Task: estimate the DFT (PBE) result for Ni4AgCuSn2 (P4/mmm) (+2.25% shear strain between [100] and [001]).
Answer: theoretical band gap 0.00 eV

Q: What does DFT (PBE) give for TiTaAl₆ (Cmmm) (-2% equibiaxial strain in (001))?
A: The theoretical band gap is 0.00 eV.

Task: estimate the DFT (PBEsol) result for InAlO₃ (R3c) (+1% equibiaxial strain in (0001)).
Answer: electron effective mass 0.28 electron masses

Task: estimate the DFT (PBEsol) result for LaLuAl₂O₆ (I4̄2m).
Answer: volume 10.4 Å³ per atom

Task: estimate the DFT (PBEsol) result for Sn₃SSeTe (I4mm) (-1% equibiaxial strain in (100)).
Answer: lattice constant c 17.96 Å, density 6.096 g/cm³, mean distance to the nearest neighbour 2.841 Å, shortest distance from Se to its first shell of neighbours 2.833 Å, longest distance from Se to its first shell of neighbours 3.253 Å and strain normal to the (100) plane 0.764 %

Q: What does DFT (PBEsol) give for Ni₃Cu₃Sn₂ (R3m) (under 10 GPa)?
A: The density of states within about 0.2 eV of the Fermi level is 0.427 states/eV per atom.

Task: estimate the HSE06@PBE result for tetragonal HfO₂ (under uniaxial strain of -1% in the [001] direction).
Answer: theoretical band gap 6.43 eV
When unstrained HfO2 (monoclinic, P21/c) is measured, the band gap is 5.7 eV.

Task: estimate the DFT (PBEsol) result for KScO₂ (R3̄m) (under uniaxial strain of -3% in the [11̄00] direction).
Answer: volume 13.3 Å³ per atom